compound, symmetry, system, functional, result
Re3Al5, Cmmm, in the Mn3Al5 lattice, PBEsol, ⟨d_NN⟩ 2.579 Å; avg. NN distance at the Re site (12 neighbors) 2.677 Å
ZnIn4P4Se, R3m, "+2.4% biaxial strain in the (0001) plane, other dimensions held", HSE06, ⟨d_NN⟩ 2.541 Å; distance from zinc to the closest atom in its first coordination shell 2.352 Å; maximum first-shell bond length around zinc 2.605 Å